Simulation summary

According to DFT-PBE, GeBi4Te7 (P-3m1) has an electron effective mass of 0.11 m_e. When it is measured, the electron mass is 0.27 m_e (conductivity mass, strongly degenerate n-type, reflectivity).
At the DFT-PBE level, GaVC2 (P63mc) (remark: doubtful) shows an electron effective mass of 1.41 m_e.
At the DFT (LDA) level, Al3Se2S (Cm) (remark: doubtful) shows an electron effective mass of 0.43 m_e.
According to GLLB-SC, SrSnS3 (R3m) has an electron effective mass of 0.27 m_e.